When Ga4AlP4N (Cm) is calculated with DFT (r2SCAN) (remark: doubtful: it includes the strain energy of another functional's geometry), the mixing energy relative to Ga4AlP5 and Ga4AlN5 in the Imm2 structure is 142.2 meV atom⁻¹.